Calculated properties

| formula | symmetry | method | result |
|---|---|---|---|
| PdSeO4 | C2/c, monoclinic | r²SCAN | C44 12.4 GPa; C55 36.9 GPa; C66 20.7 GPa; C15 -17.0 GPa; C25 6.5 GPa; C35 -17.6 GPa |
| InZnMgLa | F-43m, cubic | r²SCAN | C11 80.9 GPa; C12 38.1 GPa; C44 16.1 GPa |